Compound  Symmetry  Method  Formation energy [eV per atom]
HfTi2P4  Immm  DFT (PBEsol)  -1.01